Q: What does PET-OMat-S (machine-learned potential) give for orthorhombic MgCd₂Zn₂S₅ (space group Imm2, No. 44) (-0.5% (001) biaxial strain)?
A: The strain energy is 0.228 meV atom⁻¹ and the direction-averaged in-plane stress σ_ip (positive for tension) is -0.317 GPa.

Task: estimate the DFT-PBEsol result for Ti3ReNi2 (space group P4/mmm) (-3% uniaxial strain along [100]) (remark: doubtful).
Answer: strain energy 8.043 meV atom⁻¹

Q: What does mBEEF give for rhombohedral FrYSe₂ (space group R3̄m, No. 166) (-1.6% uniaxial strain parallel to [112̄0])?
A: The strain energy is 1.742 meV atom⁻¹ and the axial stress under uniaxial loading (tensile positive) is -0.919 GPa.

Task: estimate the DFT-PBEsol result for monoclinic K₂PbSTe (space group P2₁/m, No. 11) (+2.4% shear deformation between [100] and [010]).
Answer: strain energy 0.231 meV atom⁻¹ and shear stress τ 0.081 GPa

Task: estimate the PET-OMAD-S (machine-learned potential) result for palmierite-type Ba₃V₂O₈ (+0.75% uniaxial strain parallel to [11̄00]).
Answer: strain energy 0.190 meV atom⁻¹ and axial stress under uniaxial loading (tensile positive) 0.537 GPa

Q: What does rigid-ion Morse (force field) give for orthorhombic Ca₃ZnO₄ (space group Cmmm, No. 65) (-1.6% uniaxial strain parallel to [001])?
A: The strain energy is 1.357 meV atom⁻¹ and the axial stress under uniaxial loading (tensile positive) is -2.163 GPa.

Q: What does MACE-MPA-0 (machine-learned potential) give for gray tin (Sn) ((001) in-plane biaxial strain of +2.4%, no out-of-plane cell relaxation)?
A: The strain energy is 9.506 meV atom⁻¹ and the direction-averaged in-plane stress σ_ip (positive for tension) is 1.672 GPa.

Q: What does r2SCAN+rVV10 give for rhombohedral Ba₃Sb₂O₈ (space group R3̄m, No. 166) (+1.2% (0001) biaxial strain)?
A: The strain energy is 1.670 meV atom⁻¹ and the direction-averaged in-plane stress σ_ip (positive for tension) is 1.265 GPa.

Q: What does EAM (force field) give for TaPt (space group Pmma) (+2% uniaxial strain along [001]) (remark: doubtful: it relaxed to a cell whose proportions differ from the given one's by over 8%)?
A: The strain energy is 2.581 meV atom⁻¹ and the axial stress under uniaxial loading (tensile positive) is 2.431 GPa.

Q: What does PET-MAD-S 1.6 (machine-learned potential) give for Mg2Cd3SeTe4 (space group R3m) (+2.4% biaxial strain in the (10-10) plane)?
A: The strain energy is 6.970 meV atom⁻¹ and the direction-averaged in-plane stress σ_ip (positive for tension) is 1.382 GPa.

Task: estimate the PET-OMat-S (machine-learned potential) result for orthorhombic CuCrO₂ (space group Cmcm, No. 63) (-1.5% uniaxial strain parallel to [100]) (remark: doubtful).
Answer: strain energy 1.460 meV atom⁻¹ and axial stress under uniaxial loading (tensile positive) -2.863 GPa

Q: What does PET-MAD-S 1.6 (machine-learned potential) give for orthorhombic SrO₂ (space group Cmcm, No. 63) ([001] axis strained by +2.25%, remaining dimensions unchanged) (remark: doubtful: it relaxed to a cell whose proportions differ from the given one's by over 8%)?
A: The strain energy is 4.873 meV atom⁻¹ and the axial stress under uniaxial loading (tensile positive) is 3.952 GPa.

Q: What does mBEEF give for trigonal Be₆S₅O (space group P31m, No. 157) (-0.8% (0001) biaxial strain)?
A: The strain energy is 1.546 meV atom⁻¹ and the direction-averaged in-plane stress σ_ip (positive for tension) is -2.270 GPa.

Task: estimate the PET-OMAD-S (machine-learned potential) result for MgZnSSe (space group P-4m2) (+1% biaxial strain in the (001) plane).
Answer: strain energy 0.860 meV atom⁻¹ and direction-averaged in-plane stress σ_ip (positive for tension) 0.605 GPa

Q: What does MACE-MPA-0 (machine-learned potential) give for monoclinic KSeO₂F (space group P2₁/m, No. 11) (-0.8% uniaxial strain parallel to [100])?
A: The strain energy is 0.147 meV atom⁻¹ and the axial stress under uniaxial loading (tensile positive) is -0.284 GPa.

Q: What does DFT-PBEsol give for tetragonal Al₂B₃N₅ (space group I4̄m2, No. 119) (+2% (100) biaxial strain)?
A: The strain energy is 13.22 meV atom⁻¹ and the direction-averaged in-plane stress σ_ip (positive for tension) is 13.85 GPa.

Q: What does PET-OMat-S (machine-learned potential) give for tetragonal MgCu₂SiS₄ (space group I4̄2m, No. 121) ((001) in-plane biaxial strain of +2.25%, no out-of-plane cell relaxation)?
A: The strain energy is 9.871 meV atom⁻¹ and the direction-averaged in-plane stress σ_ip (positive for tension) is 3.523 GPa.

Q: What does optB88-vdW give for monoclinic In₂GaAlP₃Sb (space group Cm, No. 8) (-2% (001) biaxial strain)?
A: The strain energy is 5.817 meV atom⁻¹ and the direction-averaged in-plane stress σ_ip (positive for tension) is -1.918 GPa.

Q: What does DFT-r2SCAN give for lithium niobite (LiNbO₂) (-1% (101̄0) biaxial strain)?
A: The strain energy is 2.249 meV atom⁻¹ and the direction-averaged in-plane stress σ_ip (positive for tension) is -3.861 GPa.

Task: estimate the Tersoff (force field) result for orthorhombic Ge₂Si (space group Imm2, No. 44) (-4.5% uniaxial strain parallel to [001]).
Answer: strain energy 15.11 meV atom⁻¹ and axial stress under uniaxial loading (tensile positive) -4.770 GPa

Task: estimate the r2SCAN+D3(BJ) result for monoclinic ordered Sr₀.₅Ca₀.₅I₂ (space group P2/m, No. 10) (+2% (100) biaxial strain).
Answer: strain energy 3.205 meV atom⁻¹ and direction-averaged in-plane stress σ_ip (positive for tension) 0.582 GPa

Task: estimate the Tersoff (force field) result for wurtzite GaAs (space group P6₃mc, No. 186) (-3% (112̄0) biaxial strain).
Answer: strain energy 16.93 meV atom⁻¹ and direction-averaged in-plane stress σ_ip (positive for tension) -3.864 GPa

Task: estimate the DFT-PBEsol result for triclinic MgGaAlSeSTe₂ (space group P1, No. 1) (+1% (010) biaxial strain).
Answer: strain energy 1.057 meV atom⁻¹ and direction-averaged in-plane stress σ_ip (positive for tension) 0.610 GPa

Task: estimate the DFT-r2SCAN result for trigonal Sn₃Ge₈Si (space group P3m1, No. 156) (+2.25% shear deformation between [112̄0] and [0001]).
Answer: strain energy 1.400 meV atom⁻¹ and shear stress τ 0.781 GPa

Q: What does DFT (LDA) give for orthorhombic AlGa₂NAs₂ (space group Imm2, No. 44) ([100] axis strained by +2.25%, remaining dimensions unchanged)?
A: The strain energy is 5.220 meV atom⁻¹ and the axial stress under uniaxial loading (tensile positive) is 4.253 GPa.

Task: estimate the WC result for tetragonal Ga₂Te₅ (space group I4/m, No. 87) ((001) in-plane biaxial strain of +2.4%, no out-of-plane cell relaxation).
Answer: strain energy 6.400 meV atom⁻¹ and direction-averaged in-plane stress σ_ip (positive for tension) 1.113 GPa

Q: What does DFT-PBEsol give for Na2Pb2S3 (space group C2/m) (+1.5% uniaxial strain along [001])?
A: The strain energy is 0.549 meV atom⁻¹ and the axial stress under uniaxial loading (tensile positive) is 0.419 GPa.

Task: estimate the SevenNet-0+D3(BJ) (machine-learned potential) result for monoclinic Cs₂Cd₂SSe₂ (space group C2/m, No. 12) (-2% (100) biaxial strain).
Answer: strain energy 2.870 meV atom⁻¹ and direction-averaged in-plane stress σ_ip (positive for tension) -0.689 GPa

Task: estimate the r2SCAN+rVV10 result for CdI2-type HfS₂ (+2.4% uniaxial strain parallel to [11̄00]).
Answer: strain energy 5.580 meV atom⁻¹ and axial stress under uniaxial loading (tensile positive) 3.403 GPa

Q: What does DFT-PBEsol give for trigonal In₃GaAl₂N₆ (space group P3m1, No. 156) (+2.4% (0001) biaxial strain)?
A: The strain energy is 13.70 meV atom⁻¹ and the direction-averaged in-plane stress σ_ip (positive for tension) is 6.751 GPa.

Q: What does DFT (LDA) give for rhombohedral Na₂PbHgCl₆ (space group R3, No. 146) (-0.75% uniaxial strain parallel to [11̄00])?
A: The strain energy is 0.073 meV atom⁻¹ and the axial stress under uniaxial loading (tensile positive) is -0.129 GPa.

Q: What does DFT-r2SCAN give for wurtzite-derived Zn₂PN₃ (+2% (010) biaxial strain)?
A: The strain energy is 9.497 meV atom⁻¹ and the direction-averaged in-plane stress σ_ip (positive for tension) is 7.156 GPa.